DFT results

crystal; space group; case; theory; density of states within about 0.2 eV of the Fermi level [states/eV per atom]; spin polarisation near the Fermi level [%]; largest spin moment on one atom [μB]
ScTiAg4 intermetallic; P4/mmm, No. 123; lattice fixed to that of ScTiCu4; SOGGA; 0.377; 14.18; 0.321